Computed values

Ag12Zn3Al in P4/mmm, neutral Zn vacancy (site 2 of 2), 32-atom simulation cell, with respect to the elemental phases / GGA-PBEsol / E_form 0.91 eV